{"formula": "In1 Ni2 Sn1", "sg": "P4/mmm", "xc": "DFT-PBEsol", "orientation-averaged ρλ product [10⁻¹⁶ Ω m²]": 11.83, "in-plane ρλ product [10⁻¹⁶ Ω m²]": 12.22, "ρλ along the c-axis [10⁻¹⁶ Ω m²]": 11.11, "Poisson's ratio νH in the Hill approximation": 0.381, "aggregate compressional wave velocity VP [km/s]": 4.283, "transverse elastic wave velocity in the polycrystal [km/s]": 1.877}
{"formula": "Cd1 Hg2 S1 Te3 Zn1", "sg": "Amm2", "case": "-2.4% biaxial (001) strain at constant perpendicular cell length", "xc": "B3PW91", "calculated direct band gap [eV]": 1.111}
{"formula": "Hf2SiP3", "sg": "P-4m2", "xc": "DFT-PBEsol", "calculated bandgap energy [eV]": 0.00}
{"formula": "Ge1 Ti1", "sg": "P6_3/mmc", "xc": "DFT-r2SCAN", "in-plane ρλ product [10⁻¹⁶ Ω m²]": 43.08, "ρλ along the c-axis [10⁻¹⁶ Ω m²]": 32.05}
{"formula": "BiGa3Te6", "sg": "R3m", "case": "on the lattice of BiSb3Te6", "xc": "TASK", "mean density of states in a window of roughly ±0.2 eV centred on EF [states/eV per atom]": 0.231}
{"formula": "B1 Ni1 Rh2 Y1", "sg": "P4/mmm", "case": "[100] axis strained uniaxially by -1%", "xc": "DFT-HSE06", "remark": "without LO-TO splitting", "highest Γ-point phonon frequency [cm^-1]": 536}
{"formula": "W2IrRh", "sg": "P4/mmm", "xc": "BEEF-vdW", "remark": "without LO-TO splitting", "highest Γ-point phonon frequency [cm^-1]": 185}
{"formula": "Hf2 Mo1 Ru1", "sg": "P4/mmm", "xc": "WC", "calculated bandgap energy [eV]": 0.00}
{"formula": "TiNbCN", "sg": "P-3m1", "xc": "DFT-r2SCAN", "remark": "doubtful", "intrinsic resistivity at 300 K [μΩ·cm]": 70.7}
{"formula": "V2Ni2PtPd", "sg": "Pmm2", "xc": "DFT-r2SCAN", "crystallographic density Dx [g/cc]": 11.30, "nearest-neighbor distance averaged over all atoms [angstrom]": 2.569, "unit-cell edge length a [angstrom]": 2.664, "cell length b [angstrom]": 3.591, "c-axis length [angstrom]": 8.000, "average distance from Pt to its 12 nearest neighbors [angstrom]": 2.637}
{"formula": "Hf2RhAu3", "sg": "P4mm", "xc": "MACE-MPA-0 (machine-learned potential)", "ΔEf [eV atom⁻¹]": -0.68}
{"formula": "H2 Hf1 Se1", "sg": "R3m", "case": "-2.25% biaxial (0001) strain at constant perpendicular cell length", "xc": "DFT-PBEsol", "remark": "doubtful: the gap is so narrow that the bands may be crossed or inverted", "calculated direct band gap [eV]": 0.363}
{"formula": "Au1 Br2 Rb3", "sg": "I4/mmm", "xc": "DFT-r2SCAN", "ΔEf [eV atom⁻¹]": -1.47}
{"formula": "Co1 Ru2 W1", "sg": "P4/mmm", "xc": "DFT-r2SCAN", "intrinsic resistivity at 300 K [μΩ·cm]": 12.9}
{"formula": "Br1 Cl1 H2 K4", "sg": "P2/m", "case": "ε_biax = +3% in the (001) plane", "xc": "HSE06+BSE", "EB of the lowest-lying direct exciton [eV]": 1.116, "E_opt (first bright exciton) [eV]": 3.517, "RI at 589 nm (incl. excitons)": 1.884}
{"formula": "rock-salt SnSe", "case": "-4.5% axial strain along [111] at fixed cross-section", "xc": "PET-OMat-S (machine-learned potential)", "lowest zone-center optical phonon frequency (negative if imaginary) [cm^-1]": 27.64}